DFT results

vdW-DF2 gives ZrIrCoAl (No. 216) (remark: without LO-TO splitting) a highest Γ-point phonon frequency of 245 1/cm.